With r2SCAN+rVV10, we obtain for ilmenite-type CaO3Pb a theoretical direct band gap of 2.22 eV.

With r2SCAN+U, we obtain for CoMn2O5 in P21 a theoretical direct band gap of 1.46 eV.

With r2SCAN+rVV10, we obtain for Fe2Mg2Se5 in Pca2_1, orthorhombic a theoretical direct band gap of 0.09 eV.

With DFT (r2SCAN), we obtain for GaMoO6Y in P-31c, trigonal a theoretical direct band gap of 2.52 eV.

With DFT (r2SCAN), we obtain for FIn2Li3Se4 in I-4m2, tetragonal a theoretical direct band gap of 1.89 eV.

With r2SCAN+U, we obtain for TlLaCu6O8 in Fm-3m a theoretical direct band gap of 0.45 eV.

Calculations on AlF3 in P6322 with hybrid DFT (HSE06) yield a theoretical direct band gap of 10.55 eV. When AlF3 (R-3c) is measured, the band gap is 11.0 eV (approximate value).

Calculations on NaNiO4P in Fdd2, orthorhombic with hybrid DFT (HSE06) yield a theoretical direct band gap of 4.75 eV, a mass density of 3.85 g/cm^3 and a signed distance to the hull of all other phases (positive above) of 62 meV/atom.

Calculations on Mg3PSb in C2/m, monoclinic with r2SCAN+rVV10 yield a theoretical direct band gap of 1.74 eV.

Calculations on O6SiSr2Ti in I4_1/amd, tetragonal with hybrid DFT (HSE06) yield a theoretical direct band gap of 3.51 eV and a theoretical SOC-corrected band gap of 3.50 eV.

With HSEsol, we obtain for Br2CdI4In4 in P4/mnc, tetragonal a theoretical direct band gap of 1.77 eV, a mass density of 5.62 g/cm^3 and a signed distance to the hull of all other phases (positive above) of 8 meV/atom.

With hybrid DFT (HSE06), we obtain for AlO4V2 in I4_1md, tetragonal a theoretical direct band gap of 1.54 eV, a mass density of 4.58 g/cm^3 and a signed distance to the hull of all other phases (positive above) of -44 meV/atom.